Calculated properties

[PBE0-D3(BJ)//ωB97X-D3(BJ)] gas-phase dissociative ionization e⁻ + Te(NEt2)(OH) → Te(NEt2)⁺ + OH + 2 e⁻ (remark: not checked against measurements; a ground state's spin is unsure): minimum energy thermochemically required for the reaction at 0 K = 9.87 eV
[ωB97M-V//ωB97X-D3(BJ)] the gas-phase dissociative ionization e⁻ + BCl2(NiPr2) → BCl2⁺ + NiPr2 + 2 e⁻ (remark: not checked against measurements): minimum energy thermochemically required for the reaction at 0 K = 12.50 eV
[r2SCAN-D4//ωB97X-D3(BJ)] gas-phase ion-pair formation e⁻ + Al(OH)(Me-amd)2 → Al(OH)(Me-amd)⁺ + Me-amd⁻ + e⁻, Me-amd: N,N'-dimethylacetamidinato (remark: not checked against measurements): minimum energy thermochemically required for the reaction at 0 K = 8.19 eV
[PBE0-D3(BJ)//ωB97X-D3(BJ)] gas-phase ion-pair formation e⁻ + Mg(SiMe3)Cl → Mg(SiMe3)⁺ + Cl⁻ + e⁻ (remark: not checked against measurements): minimum energy thermochemically required for the reaction at 0 K = 7.04 eV
[PBE0-D3(BJ)//ωB97X-D3(BJ)] gas-phase ion-pair formation e⁻ + CuF(hfac) → Cu(hfac)⁺ + F⁻ + e⁻, hfac: hexafluoroacetylacetonato (remark: not checked against measurements): minimum energy thermochemically required for the reaction at 0 K = 9.15 eV
[r2SCAN-D4//ωB97X-D3(BJ)] gas-phase dissociative ionization e⁻ + Co(C2Me2)(CO)2(NO) → Co(CO)2(NO) + MeC≡CMe⁺ + 2 e⁻, C2Me2: 2-butyne (remark: not checked against measurements): minimum energy thermochemically required for the reaction at 0 K = 10.25 eV
[CCSD(T)//ωB97X-D3(BJ)] gas-phase dissociative ionization e⁻ + AsPhCl2 → AsCl2⁺ + Ph + 2 e⁻ (remark: not checked against measurements): minimum energy thermochemically required for the reaction at 0 K = 11.76 eV
[r2SCAN-D4//ωB97X-D3(BJ)] gas-phase ion-pair formation e⁻ + Pt(CO)3(NMe3) → Pt(CO)3⁻ + NMe3⁺ + e⁻ (remark: not checked against measurements): minimum energy thermochemically required for the reaction at 0 K = 6.36 eV